DFT results

With r2SCAN with HSE06 band edges, we obtain for interstitial Zn (Zn$_{\mathrm{i}}$) in Ba$_2$ZnO$_3$ (space group C2/c) (remark: further charges may be stable) a transition level above valence band (+2/0) of 2.97 eV and a transition level below conduction band (+2/0) of 1.44 eV. With r2SCAN, we obtain for the (010) facet of Ca$_5$Cu$_6$O$_{12}$ (space group P2/c) (2 Ca (out of 5 Ca) termination above 2 O and 2 O, from the bulk band edges) (remark: The ionisation energy lies outside the usual range, so it may be wrong) an ionization potential of 2.4 eV. Calculations on H at an interstitial site (H$_{\mathrm{i}}$) in AgAlP$_2$S$_6$ (space group Fdd2) (in the growth that favours it most) with r2SCAN with HSE06 band edges yield a formation energy with Fermi level in mid gap of 1.56 eV. With r2SCAN+rVV10 with HSE06 band edges, we obtain for an Al-on-In antisite defect (AlIn) in ordered In$_{0.75}$Al$_{0.25}$Sb (space group I$\bar{4}$2m) (site 4d at 0 0.5 0.25, in the growth that favours it most) a formation energy with Fermi level in mid gap of 0.05 eV. Calculations on the (110) surface of W2Ga5 (space group P4/mbm) (ending in 2 Ga (out of WGa2) over W (out of WGa2) and 2 Ga) with r2SCAN yield an outer atoms move out from slab middle (Ga) of 0.05 Å. Calculations on the (012) facet of NiCu (space group Pmmn) (NiCu termination above NiCu) with r2SCAN yield a tensile surface stress averaged over directions of 2.0 N/m. Calculations on a substitutional Li impurity at the Ca site (LiCa) in Ba$_2$CaTe$_3$ (space group P$\bar{3}$m1) with r2SCAN+rVV10 with HSE06 band edges (remark: further charges may be stable) yield an emission width at 300 K (electron capture at charge 0) of 0.37 eV. With r2SCAN, we obtain for a dilute solid solution of lanthanum in Zr$_6$Co$_{16}$Si$_7$ G phase (remark: it replaces Zr) a heat of solution at saturation of 1.51 eV and a change of volume of 8.8 Å³ per solute atom.